Calculated properties

- Sr2GaWO6 (P21/c): r2SCAN+U shifted to the HSE06 gap refractive index at long wavelengths 2.17, electronic permittivity 4.69, refractive index at 589 nm 1.73, birefringence at long wavelengths 0.010, birefringence at 589 nm 0.381, onset of direct absorption at 1 per μm 1.76 eV
- Sb2OSe2 (C2/m, monoclinic): r2SCAN+rVV10 shifted to the HSE06 gap refractive index at long wavelengths 3.26, electronic permittivity 10.6, refractive index at 589 nm 3.88, birefringence at long wavelengths 0.351, birefringence at 589 nm 0.577, onset of direct absorption at 1 per μm 1.55 eV
- C4H6O6 (2,3-dihydroxybutanedioic acid) (P21, monoclinic): r2SCAN+rVV10 shifted to the HSE06 gap refractive index at long wavelengths 1.60, electronic permittivity 2.55, refractive index at 589 nm 1.61, birefringence at long wavelengths 0.070, birefringence at 589 nm 0.073, Abbe number 64
- CsPuGeSe3 (P21/m): r2SCAN+rVV10 shifted to the HSE06 gap refractive index at long wavelengths 2.56, electronic permittivity 6.57, refractive index at 589 nm 2.87, birefringence at long wavelengths 0.509, birefringence at 589 nm 0.727, onset of direct absorption at 1 per μm 1.49 eV
- DyH2I (R-3m): r2SCAN+rVV10 shifted to the HSE06 gap refractive index at long wavelengths 2.42, electronic permittivity 5.84, refractive index at 589 nm 2.61, birefringence at long wavelengths 0.086, birefringence at 589 nm 0.182, onset of direct absorption at 1 per μm 2.68 eV
- K3NiPd3O8 (C2/m, monoclinic): r2SCAN+U shifted to the HSE06 gap refractive index at long wavelengths 2.34, electronic permittivity 5.49, refractive index at 589 nm 2.56, birefringence at long wavelengths 0.427, birefringence at 589 nm 0.634, onset of direct absorption at 1 per μm 2.30 eV
- tetragonal potassium hexachlororhenate(IV) (P4/mnc, tetragonal): r2SCAN+rVV10 shifted to the HSE06 gap refractive index at long wavelengths 1.86, electronic permittivity 3.44, refractive index at 589 nm 1.91, birefringence at long wavelengths 0.005, birefringence at 589 nm 0.011, Abbe number 18
- LuUF6 (Fm-3m, cubic): r2SCAN+U shifted to the HSE06 gap refractive index at long wavelengths 1.44, electronic permittivity 2.07, refractive index at 589 nm 1.46, onset of direct absorption at 1 per μm 3.60 eV, calculated onset above band gap 1.42 eV, onset of direct absorption at 10 per μm 4.00 eV
- C13H3BBr6F2N2S (P-1, triclinic): r2SCAN+rVV10 shifted to the HSE06 gap refractive index at long wavelengths 2.04, electronic permittivity 4.16, birefringence at long wavelengths 0.624, birefringence at 589 nm 3.772, onset of direct absorption at 1 per μm 1.94 eV, calculated onset above band gap 0.05 eV
- Rb4Na2BiP (P-6m2, hexagonal): r2SCAN+rVV10 shifted to the HSE06 gap refractive index at long wavelengths 2.71, electronic permittivity 7.33, refractive index at 589 nm 3.01, birefringence at long wavelengths 0.150, birefringence at 589 nm 0.137, onset of direct absorption at 1 per μm 0.82 eV
- VWO4 (I41md, tetragonal): r2SCAN+U shifted to the HSE06 gap refractive index at long wavelengths 2.68, electronic permittivity 7.17, refractive index at 589 nm 2.28, birefringence at long wavelengths 0.149, birefringence at 589 nm 0.405, onset of direct absorption at 1 per μm 1.01 eV
- MgSnMoO6 (P42nm, tetragonal): r2SCAN shifted to the HSE06 gap refractive index at long wavelengths 2.28, electronic permittivity 5.19, refractive index at 589 nm 2.41, birefringence at long wavelengths 0.102, birefringence at 589 nm 0.095, onset of direct absorption at 1 per μm 3.21 eV
- CuScCl4 (C2/c, monoclinic): r2SCAN+rVV10 shifted to the HSE06 gap refractive index at long wavelengths 1.94, electronic permittivity 3.78, refractive index at 589 nm 2.02, birefringence at long wavelengths 0.118, birefringence at 589 nm 0.142, Abbe number 14
- Li2CuPuCl8 (P-1, triclinic): r2SCAN+rVV10 shifted to the HSE06 gap refractive index at long wavelengths 1.93, electronic permittivity 3.72, refractive index at 589 nm 2.06, birefringence at long wavelengths 0.185, birefringence at 589 nm 0.296, onset of direct absorption at 1 per μm 2.43 eV
- CrO3 (C2/c): r2SCAN+rVV10 shifted to the HSE06 gap refractive index at long wavelengths 2.16, electronic permittivity 4.65, refractive index at 589 nm 2.27, birefringence at long wavelengths 0.139, birefringence at 589 nm 0.131, Abbe number 14 [expt.: CrO3 (Ama2): refractive index = 1.634 (film, at 193 nm)]
- ordered Ta0.5Nb0.5S2 (Pm, monoclinic): r2SCAN+rVV10 shifted to the HSE06 gap refractive index at long wavelengths 4.43, electronic permittivity 19.6, refractive index at 589 nm 2.84, birefringence at long wavelengths 2.181, birefringence at 589 nm 0.612, onset of direct absorption at 1 per μm 0.63 eV